formula & space group & case & functional & result \\
\hline
LaY$_2$Ga$_6$ & R-3m, rhombohedral & - & PBEsol & bulk modulus 79 GPa \\
Fr$_2$Ga$_3$ & Fmmm, orthorhombic & Sn substituting for Ga (5-fold site), sublattice concentration 1/18 & PBEsol & substitution energy 0.19 eV \\
MoAl$_5$ & R-3c, rhombohedral & Zr substituting for Mo, sublattice concentration 1/8 & r2SCAN & substitution energy 0.14 eV \\
MgYAu$_4$Zn$_2$ & R-3m, rhombohedral & Sc substituting for Y, sublattice concentration 1/4 & r²SCAN+D3(BJ)-ATM & substitution energy 0.47 eV \\